dissociation of adsorbed SiClCH3 into adsorbed SiCH3 and Cl on Si/Ti-terminated C54 TiSi2(131) (a < b < c setting) by harmonic transition-state theory on rev-vdW-DF2 (remark: this method missed its lab check on barriers) → log10 k_fwd (s⁻¹) at 200 °C 11.4, log10 k_fwd (s⁻¹) at 300 °C 11.5, log10 k_fwd (s⁻¹) at 400 °C 11.6, log₁₀(k_−1/s⁻¹), reverse step, per site with θ = 1 for each reacting adsorbate, T = 300 °C 2.8
gas-phase dissociation Mo(vtms)(CO)5⁻ (in loosely held pieces) → Mo(CO)5⁻ + SiMe3(vinyl), vtms: vinyltrimethylsilane by ωB97M-V//ωB97X-D3(BJ) (remark: not checked against measurements) → dissociation energy at 0 K 0.21 eV
Si(100)-(2×1):Cl with one Cl on each dimer atom, etch step Cl(g) → Cl (on its neighbour Si), with none of the surface's bonds parted (the first reaction of Cl• near the Si-Si back bond of (*O)(*Si)(*SiCl)SiCl; O inserted in one of its back bonds), surface area of 1.18 nm² per cell by r2SCAN+rVV10 (remark: this method missed its lab check on barriers; a structure isn't fully relaxed; another bond may react more easily; its electronic state is in doubt; semilocal DFT tends to lower or remove radicals' barriers; the etchant has already bound at the start; the path was followed in a higher electronic state; the saddle covers only part of the step; the saddle may be that of another motion) → transition-state energy relative to the final state, ETS − EFS 0.12 eV
alpha-Al2O3 [R-3c], Pd on Al's site, charge -1, spin 1, about C3 symmetry, nucleus: Al with 6 O at 1.84 to 2.01 Å, 2.8 Å from the atom with the most spin, mean of 3 alike by r2SCAN on HSE06 geometries (remark: the isotropic part lacks core polarization) → isotropic hyperfine parameter a for ²⁷Al -3.11 MHz, ²⁷Al anisotropic hyperfine constant b (A∥ = a + 2b) 0.67 MHz
2H-MoSe2 (P63/mmc) substitutionally doped with sulfur to 6.7×10²⁰ cm⁻³ (2.08% of the selenium sites), layered bulk, periodic dopants (q = 0), undoped r2SCAN+rVV10 cell, w/o SOC by TASK on r2SCAN+rVV10 geometries (remark: not checked against measurements) → number of mobile carriers per dopant in the bands of the host 0.00
(100)-oriented Si0.5Ge0.5 in the 2×1 dimer reconstruction with one chemisorbed Cl at every dimer atom, surface Si atom (bonded to Si and 2 Ge, and to N of the adsorbate; 1.9 Å below the adsorbate-free surface's top heavy atom) beside reacted Hf(NMe2)4 (turned into C8H24ClHfN4 (with Cl from the slab, on Si)), surface coverage 0.82 nm⁻² by r2SCAN on r2SCAN+rVV10 geometries (remark: one random arrangement of the alloy; other products may be lower; less sure, as electrons probably drifted into a level that the hole pulls down) → QTAIM charge of Si in the presence of the core hole, including the hole's charge 0.09 e
Ru [P6_3/mmc], randomly placed Zr atoms on Ru sites, 3.1 defects per 100 lattice sites, static lattice, directionally averaged by PBEsol + Kubo-Greenwood → residual electrical resistivity 13.1 μΩ cm, residual resistivity per unit defect concentration 4.2 μΩ cm per % of sites
Rh(C2H4)2(ads) → Rh(C2H4)(ads) + C2H4(ads) on RhAl(110) (Al/Rh termination, Al precoverage 11.9 nm⁻²), in-plane cell area 1.01 nm² by optB88-vdW//rev-vdW-DF2 (remark: the same calculation in rev-vdW-DF2 missed its lab check on clean surfaces' barriers; it binds differently on the clean surface) → ΔETS relative to the clean surface (gas-phase reference for both) -1.52 eV
monoclinic ZrO2, nearest-neighbor Si_Zr–Y_Zr pair, charge -1, atom: O with 1 Si at 1.64 Å, 1 Zr at 2.25 Å and 1 Y at 2.35 Å, 1.6 Å from the defect by r2SCAN ΔSCF (remark: such values missed their lab check) → ΔEB(O 1s) relative to the same site in the perfect lattice 0.51 eV, O 1s core-level binding energy shift relative to the average over O sites in the perfect crystal 0.28 eV, initial-state term of ΔEB(O 1s) (defective minus perfect crystal, same site) -0.01 eV, final-state term of the O 1s CLS (referenced to the equivalent site in the defect-free bulk) 0.52 eV
OsAl [Pm-3m], free-standing 0.75 nm thick (100) film, 5 atomic layers thick, Al-terminated top and bottom, current in the [010] direction at 300 K by r2SCAN meta-GGA (remark: not checked against measurements) → ballistic-limit G/W 5.61 G₀/nm, area-normalized ballistic conductance 0.580 ×10¹⁵ S/m², ratio of ballistic conductance per cross-sectional area to that of the bulk 0.461, bulk-normalized conductivity (CRTA, same τ as bulk) 0.405
reaction Rh(acac)(CO)2* → Rh(acac)(CO)* + CO* on Rh(111) precovered with 7.6 CO per nm², 1.57 nm² cell, acac: acetylacetonate by harmonic transition-state theory on rev-vdW-DF2 (remark: this method missed its lab check on clean surfaces' barriers; may be too fast, as any rise to the separated fragments isn't counted) → log10 k_fwd (s⁻¹) at 200 °C 10.4, log10 k_fwd (s⁻¹) at 300 °C 10.9, log10 k_fwd (s⁻¹) at 400 °C 11.3, log10 of the reactive sticking probability at 300 °C, assuming no blocking by the layer 0.0
reaction Ir(C2H4)2(Cp)* → Ir(C2H4)2* + (Cp)* on Ir(111) precovered with 1.9 (Cp) per nm², in-plane cell area 1.61 nm² by r2SCAN+rVV10//rev-vdW-DF2 (remark: the same calculation in rev-vdW-DF2 missed its lab check on clean surfaces' barriers; the layer has a lower arrangement that the search missed; the path may rise further; any barrier to entering the layer is left out; only an estimate, as no saddle converged) → apparent activation barrier, referenced to the gas-phase reactant -0.17 eV
aqueous WO2(OH)-OWO2OH + HCl reaction (W–O cleavage, WO3 cluster model), 3 additional explicit water molecules, 1 M pre-associated etchant, alternative to the lowest pathway found, incoming group binds to the metal first by ωB97M-V/C-PCM//B3LYP-D4 (remark: this method missed its lab check; the metal has fewer neighbors than in many solids, so may react far more easily than its film; the metal may hold too few waters; ωB97M-V's barriers on metals are below measured ones; forms with a further bridge, which can be much lower, were left out) → Gibbs free energy barrier at 25 °C (largest rise from the reactants or any preceding minimum) 69.6 kJ/mol
otherwise adsorbate-free GaSb(110) surface, reaction H* + H* → H2(g) (recombinative desorption) at two top atoms that face each other across a trough (Ga-H and Sb-H), A = 1.58 nm² per surface cell by HSE06-D3(BJ)//r2SCAN+rVV10 (remark: r2SCAN+rVV10 missed its lab check on barriers) → forward reaction barrier, Ea,fwd 0.72 eV, Ea,rev (from adsorbed products) 1.16 eV
anatase TiO2, N_O center, total magnetization (μB): 0 for q = +1, 1 for q = 0, metastable minimum for q = +1 by HISS (remark: one charge is never the lowest (negative U); a lower electronic state was found; such values missed their lab check) → reorganisation energy λ for q = +1, starting at the q = 0 equilibrium geometry 1.07 eV, Huang–Rhys factor on the q = +1 potential energy surface, starting from the q = 0 structure 20, effective mode energy in charge state +1, one-dimensional +1/0 configuration coordinate 46 meV, reorganisation energy λ for q = 0, starting at the q = +1 equilibrium geometry 1.20 eV, Huang–Rhys factor on the q = 0 potential energy surface, starting from the q = +1 structure 21, effective mode energy in charge state 0, one-dimensional +1/0 configuration coordinate 51 meV
TiN(111), with a full layer of NH in the places of the next N, Cl atom (in BCl2; bonded to B; accepting 2 H bonds from N; one of 2 alike) of the adsorbed product of the step N-H* + BCl3 → N-BCl2* + HCl, coverage 1.08 per nm² by RPBE ΔSCF on r2SCAN+rVV10 geometries (remark: not checked against measurements; an idealized termination; the product may have lower forms; the hole is probably overscreened in this small cell) → ΔBE(Cl 2p3/2) vs. Cl bonded to B in BCl3(g) (adsorbate-free surface work function Φ added) -4.23 eV
one gallium atom on an unsupported, defect-free monolayer of 1H-WSe2 by RPBE on r2SCAN+rVV10 geometries (remark: not checked against measurements) → activation energy for penetration of the sheet from its lowest-energy site 4.15 eV
fourth intermediate in the aqueous cleavage of the Si-O bond of SiF3-OSn(OH)3 (a cluster model of a silicate of Sn) by HF2⁻, 3 further explicit waters, etchant at 1 mol/L, associative path; at this point: adduct by B3LYP-D4/C-PCM → internuclear distance of the scissile Si–O bond to the leaving group 1.872 Å
breaking by OH⁻ in the presence of N(CH3)4⁺, in water, of the Si-Si bond of an edge Si(OH)2-Si on a ten-atom silicon cage capped with H (a (100)-face cluster model of silicon), associative reaction path, 1 M etchant as a preformed complex, 3 added explicit waters by ωB97M-V/SMD//B3LYP-D4 (remark: this method missed its lab check) → electronic energy of the post-reactive complex measured from the reactants at infinite separation -179.0 kJ/mol
aqueous oxidation of the Si-H bond in Si(OH)3-H by H2O2 with HCl, 3 additional explicit solvent waters, etchant standard state 1 mol/L, etchant pieces together from the start, non-lowest alternative, multistep oxidation by ωB97M-V/C-PCM//B3LYP-D4 (remark: this method missed its lab check) → Gibbs free energy barrier at 25 °C (largest rise from the reactants or any preceding minimum) 109.5 kJ/mol
WC [P-6m2], free-standing 0.71 nm thick (0001) film, 5 atomic layers thick, W-terminated top and bottom, top side covered with 6.8 ordered Cl adatoms per nm², current in the [1-100] direction at 300 K by RPBE on rescaled r2SCAN geometries (remark: not checked against measurements; the adsorbed atoms are so close that they probably repel and overlap) → conductance per unit width in the ballistic limit (Fermi energy shifted by -0.2 eV) 4.32 G₀/nm, conductance per unit width in the ballistic limit (Fermi energy shifted by -0.1 eV) 4.65 G₀/nm, conductance per unit width in the ballistic limit (Fermi energy shifted by +0.1 eV) 5.14 G₀/nm, conductance per unit width in the ballistic limit (Fermi energy shifted by +0.2 eV) 5.03 G₀/nm
the reaction Co(cyclo[CCHCHCHCH])(Cp)* → Co(Cp)* + cyclo[CCHCHCHCH]* on Al/Co-terminated CoAl(110) by harmonic transition-state theory on optB88-vdW//rev-vdW-DF2 (remark: the same calculation in rev-vdW-DF2 missed its lab check on barriers; an adsorbate's ring lies on the surface, and has nearly left its metal; the program warned about an electronic state) → log10 k_fwd (s⁻¹) at 200 °C 4.7, log10 k_fwd (s⁻¹) at 300 °C 6.3, log10 k_fwd (s⁻¹) at 400 °C 7.3
Ru2Al3 [I4/mmm], La_Ru center, chemical potentials bounded by the elemental phases or spontaneous vacancy formation, competing compounds not considered by PBEsol on r2SCAN geometries (remark: not checked against measurements) → solution energy of La under Ru-rich conditions, relative to bulk La 4.13 eV, solution energy of La under Al-rich conditions, relative to bulk La 2.45 eV
gaseous Ge(NH2)2, name: diamidogermanium by G0W0@ωB97X-D3(BJ)//ωB97X-D3(BJ) → EB of occupied level 7 (numbered from the HOMO, degenerate levels grouped) 17.3 eV